DFT results

fcc Cu by rev-vdW-DF2 -> bulk modulus B 149 GPa; vs expt.: bulk modulus = 137.8 GPa
SnPtS4 in P2/m by PBE+D3(BJ) -> bulk modulus B 45 GPa